formula	space group	system	functional	remark	N 1s core-level shift relative to the perfect crystal [eV]
h-BN	P63/mmc	C on B's site next to a vacancy of B, at the measured lattice, charge -2, atom: N with 1 C at 1.28 Å and 1 B at 1.41 Å, 1.3 Å from the defect	PBEsol ΔSCF on r2SCAN geometries	such values missed their lab check	-2.86